{"compound": "amorphous mixed oxide of indium, gallium and zinc in the atomic proportions 3:2:1", "system": "Ga atom (bonded to 4 O; to 5 O without the defect; 3.74 Å from the defect) at an O vacancy (charge +2; the missing O was bonded to 3 In and 1 Ga; nearest metals In at 2.3 Å, In at 2.4 Å, Ga at 2.4 Å, In at 2.5 Å and Ga at 3.7 Å)", "method": "LAK on r2SCAN geometries", "remark": "such values missed their lab check; a learned potential made the glass", "quadrupole coupling C_Q of ⁷¹Ga [MHz]": -29.2}